r²SCAN+rVV10 on rescaled rev-vdW-DF2 geometries gives WSi₂(112) (tetragonal, Si termination) with Cl on one top-plane Si site (Cl relaxes off the site) (remark: the same calculation in rev-vdW-DF2 missed its lab check on pure metals; metastable, as the impurity lies lower away from the site) a formation energy of substitutional Cl on the Si site relative to HCl(g) − 1/2 H₂(g) and Si(s) of -0.43 eV and a seg. energy (ref. like site at depth 4.4 Å, negative favors this site) of -4.71 eV.
r²SCAN+rVV10//rev-vdW-DF2 predicts that the elementary step SiFCH₃* + * → SiCH₃* + F* on Ir(111) (remark: the same calculation in rev-vdW-DF2 missed its lab check) has an activation barrier relative to the adsorbed reactant of 1.08 eV.
PBEsol (partly with r²SCAN force constants) + T-matrix and Boltzmann transport gives substitutional Sr on the Ga site (Sr_{Ga}) in GaN (charge -1, no free-carrier scattering, 1e20 defects/cm³, averaged over directions) (remark: the same calculation in r2SCAN missed its lab check on dopants that give free carriers; the defect's scattering is probably a little low; from a small supercell, whose images affect the defect strongly) a lattice thermal conductivity at 300 K with defect scattering from force-constant changes only of 100 W m⁻¹ K⁻¹.
r²SCAN with semicore states predicts that an O atom (bonded to 2 In and 2 Zn at 2.04 to 2.17 Å) in amorphous In-Ga-Zn-O (In:Ga:Zn = 1:1:2) (defect-free, quenched sample 1) (remark: such values missed their lab check; a learned potential made the glass) has a ¹⁷O QCC (C_Q) of -4.00 MHz.
ωB97M-V//r²SCAN+rVV10 predicts that the reaction O-H* + Hf(OtBu)4 → O-Hf(OtBu)3* + tBuOH (Hf(OtBu)4 = tetrakis(tert-butoxo)hafnium) at a full inhibitor layer of trimethoxy(propyl)silane (bound by Si(nPr)(OMe)3 + H* → SiC5H13O2* + CH4O; 2.5 per nm²) on a-HfO₂ (6.7 OH/nm²) (1.19 nm² cell) (remark: not checked against measurements; crowded by its periodic images; from a constrained structure, not a true saddle; one patch of a glass that a learned potential made) has a reaction barrier from the adsorbed state of 4.22 eV.
optB88-vdW//r²SCAN+rVV10 predicts that the reaction C4H4N* + H2 → pyrrole + H* at a full inhibitor layer of pyrrole (bound by pyrrole + OH* → C4H4N* + H2O; 2.7 per nm²) on amorphous Al2O3 with 7.2 OH per nm² (1.11 nm² cell) (remark: r2SCAN+rVV10 missed its lab check on layers' densities and losses; a higher saddle may lie on the way; one patch of a glass that a learned potential made; the slab has a lower form) has a reaction barrier from the adsorbed state of 1.85 eV and a ΔETS (vs. separated reactants) of 1.72 eV.
r2SCAN gives a Be interstitial defect (Beᵢ) in Si (net spin 0 μB at charge +2 and 1 μB at charge +1) (remark: one vibration describes it poorly; such values missed their lab check) an electron–phonon coupling strength (Huang–Rhys factor) in charge state +2, from the geometry of charge state +1 of 3.8, an effective phonon energy at charge +2, +2/+1 configuration coordinate of 28 meV, an electron–phonon coupling strength (Huang–Rhys factor) in charge state +1, from the geometry of charge state +2 of 0.30 and an effective phonon energy at charge +1, +2/+1 configuration coordinate of 19 meV.
transition-state theory on r²SCAN-D4//PBE0-D3(BJ) gives the gas-phase reaction ZnCl(NEt2) → ZnCl(NHEt) + C2H4 (remark: not checked against measurements) a log10 of the high-pressure-limit rate constant in s⁻¹ at 200 °C of -15.1, a log10 of the high-pressure-limit rate constant in s⁻¹ at 300 °C of -10.1 and a log10 of the high-pressure-limit rate constant in s⁻¹ at 400 °C of -6.5.
ωB97M-V//ωB97X-D3(BJ) gives the gas-phase ion-pair formation e⁻ + GeH2(OMe2) → GeH2⁻ + Me2O⁺ + e⁻ (remark: not checked against measurements) a thermodynamic energy threshold E_thr at 0 K of 9.40 eV.
DD-r²SCAN predicts that the Li–Cl complex (Li_{Ga}–Cl_{O}) in β-Ga₂O₃ (in its lowest form at each charge) (remark: the supercell may bias an open shell's anisotropy; not checked against measurements) has a P_min (q = 0), lowest principal value of the elastic dipole tensor Pij (P > 0 for expansion) of 10.5 eV, a second-largest principal component of the elastic dipole tensor for charge state 0 (positive if the defect expands the lattice) of 11.0 eV and a highest principal component of the elastic dipole tensor, P_max (charge state 0, positive for expansion of the host) of 11.8 eV.
HSE06 gives substitutional P on the Te site (P_{Te}) in 2H-MoTe₂ [P6₃/mmc] (remark: may be too deep; not checked against measurements) an acceptor level (-/0) above Ev of 0.44 eV and an acceptor level (-/0) below Ec of 0.77 eV.
harmonic transition-state theory on r²SCAN+rVV10//rev-vdW-DF2 gives the reaction Mo(CH3C(O)CC(CH3)O)(acac)2* → Mo(acac)2* + CH3C(O)CC(CH3)O* on Mo(110) (acac: acetylacetonate) (remark: the same calculation in rev-vdW-DF2 missed its lab check on barriers) a 200 °C forward rate constant, log10(k/s⁻¹) of 6.3, a 300 °C forward rate constant, log10(k/s⁻¹) of 7.6, a 400 °C forward rate constant, log10(k/s⁻¹) of 8.4 and a log10 kb (s⁻¹ per site, unit coverages) at 300 °C of -5.5.